DFT results

DFT-LDA gives a CsLiTeCl6(11-20) slab (P312) (film 9.9 angstroms in thickness) (remark: doubtful: it includes the strain energy of another functional's geometry) a specific surface energy of 0.41 J/m2.
CHGNet 0.3.0 (machine-learned potential) gives an In2Al2P3As(11-20) slab (P3m1) (film 4.0 angstroms in thickness) a specific surface energy of 0.32 J/m2.
DFT-LDA gives a Sc3BC3(110) slab (P4/mmm) (film 11.7 angstroms in thickness) (remark: doubtful: it includes the strain energy of another functional's geometry) a specific surface energy of 1.53 J/m2.
HSE06 hybrid DFT predicts that the (100) surface of BaGaSbF (P4/nmm) (9.6 Å film) (remark: doubtful: it includes the strain energy of another functional's geometry) has a specific surface energy of 0.30 J/m2.
r2SCAN meta-GGA predicts that the (101) surface of Ti5AlSb2 (I4/mcm) (6.9 Å film) has a specific surface energy of 1.71 J/m2.
r2SCAN meta-GGA predicts that a Tl2Cu2HfSe4(010) slab (C2/m) (film 7.7 angstroms in thickness) has a specific surface energy of 0.38 J/m2.
optPBE-vdW predicts that a Fe7Co2(10-10) slab (P-3m1) (film 13.7 angstroms in thickness) (remark: doubtful: it includes the strain energy of another functional's geometry) has a specific surface energy of 2.65 J/m2.
DFT-LDA predicts that the (010) surface of In2AlAs2Sb (Cm) (8.6 Å film) (remark: doubtful: it includes the strain energy of another functional's geometry) has a specific surface energy of 0.62 J/m2.
HSE06 hybrid DFT gives a Sc3Cu2Al(101) slab (P4/mmm) (film 12.3 angstroms in thickness) (remark: doubtful: it includes the strain energy of another functional's geometry) a specific surface energy of 1.61 J/m2.
PET-MAD-S 1.6 (machine-learned potential) predicts that a Pt3AuZn2(110) slab (P4/mmm) (film 10.1 angstroms in thickness) has a specific surface energy of 1.62 J/m2.
mBEEF gives the (110) surface of MnRuNiGa (F-43m) (8.3 Å film) (remark: doubtful: it includes the strain energy of another functional's geometry) a specific surface energy of 1.92 J/m2.
DFT (PBEsol) predicts that a ZrPbO4(110) slab (I41md) (film 12.3 angstroms in thickness) has a specific surface energy of 1.05 J/m2.
vdW-DF2 predicts that the (110) surface of Ta4NbMo5 (P4/mmm) (9.0 Å film) (remark: doubtful: it includes the strain energy of another functional's geometry) has a specific surface energy of 2.28 J/m2.
r2SCAN meta-GGA gives a Sr5Zn2(001) slab (C2/c) (film 8.1 angstroms in thickness) a specific surface energy of 0.47 J/m2.
vdW-DF3-opt2 predicts that a HfPd4Au4(110) slab (I4/mmm) (film 12.2 angstroms in thickness) (remark: doubtful: it includes the strain energy of another functional's geometry) has a specific surface energy of 1.35 J/m2.
SevenNet-l3i5 (machine-learned potential) gives an Y2Te3(001) slab (Fddd) (film 12.9 angstroms in thickness) a specific surface energy of 0.36 J/m2.
PBEsol+D3(BJ) gives a Ca3N2(11-20) slab (P-3m1) (film 11.5 angstroms in thickness) (remark: doubtful: it includes the strain energy of another functional's geometry) a specific surface energy of 1.46 J/m2.
PBEsol+SOC gives a MoFe2Pt3(110) slab (P4/mmm) (film 3.8 angstroms in thickness) a specific surface energy of 2.54 J/m2.
PET-OMat-S (machine-learned potential) predicts that a Ti5Mn4Cu(110) slab (P4/mmm) (film 6.3 angstroms in thickness) has a specific surface energy of 2.14 J/m2.
r2SCAN meta-GGA predicts that a La6Al7(10-11) slab (R-3m) (film 14.9 angstroms in thickness) has a specific surface energy of 1.03 J/m2.
PET-OMAD-S (machine-learned potential) predicts that a Ta4Ir(110) slab (I4/m) (film 10.1 angstroms in thickness) has a specific surface energy of 3.22 J/m2.
DFT-LDA gives an ordered In0.8Al0.2Sb(100) slab (I-4m2) (film 9.1 angstroms in thickness) (remark: doubtful: it includes the strain energy of another functional's geometry) a specific surface energy of 0.53 J/m2.
HSE06 hybrid DFT predicts that a ScMnRh2(110) slab (Fm-3m) (film 6.5 angstroms in thickness) (remark: doubtful: it includes the strain energy of another functional's geometry) has a specific surface energy of 1.87 J/m2.
HSE06 hybrid DFT gives a NbW2Mo3(010) slab (Cmmm) (film 4.7 angstroms in thickness) (remark: doubtful: it includes the strain energy of another functional's geometry) a specific surface energy of 4.45 J/m2.
SevenNet-0 (machine-learned potential) gives the (110) surface of MgSc2Hf (P4/mmm) (9.0 Å film) a specific surface energy of 0.94 J/m2.
r2SCAN+rVV10 gives an In2CrTeO8(010) slab (Cmmm) (film 10.3 angstroms in thickness) (remark: doubtful: it includes the strain energy of another functional's geometry) a specific surface energy of 0.92 J/m2.
HSE12s gives a WSnS3Se(110) slab (Imm2) (film 15.3 angstroms in thickness) (remark: doubtful: it includes the strain energy of another functional's geometry) a specific surface energy of 0.24 J/m2.
AM05 predicts that a MgCdZn3Te5(11-20) slab (R3m) (film 8.8 angstroms in thickness) (remark: doubtful: it includes the strain energy of another functional's geometry) has a specific surface energy of 0.26 J/m2.
mBEEF predicts that a Sc8C2N3(110) slab (C2/m) (film 16.6 angstroms in thickness) (remark: doubtful: it includes the strain energy of another functional's geometry) has a specific surface energy of 1.66 J/m2.
HSE06 hybrid DFT predicts that a PbZrF6(110) slab (Cmme) (film 12.5 angstroms in thickness) has a specific surface energy of 0.26 J/m2.
r2SCAN meta-GGA predicts that an ordered PbSe0.75Te0.25(100) slab (Imm2) (film 9.3 angstroms in thickness) has a specific surface energy of 0.22 J/m2.
HSE06 hybrid DFT predicts that a TiVInC(11-20) slab (P63mc) (film 4.6 angstroms in thickness) (remark: doubtful: it includes the strain energy of another functional's geometry) has a specific surface energy of 2.14 J/m2.